Calculated properties

## gas-phase dissociative ionization e⁻ + Cu(nacnac)(NH3) → Cu(nacnac)⁺ + NH3 + 2 e⁻, nacnac: N,N'-dimethyl-2,4-pentanediiminato
B2GP-PLYP-D3(BJ)//ωB97X-D3(BJ) results
remark: not checked against measurements; spin-contaminated
thermochemical threshold energy at 0 K: 7.58 eV

## the gas-phase dissociative electron attachment e⁻ + SiH3(CF3) → SiH2(CF3) + H⁻
PBE0-D3(BJ)//ωB97X-D3(BJ) results
remark: not checked against measurements
thermochemical threshold energy at 0 K: 3.17 eV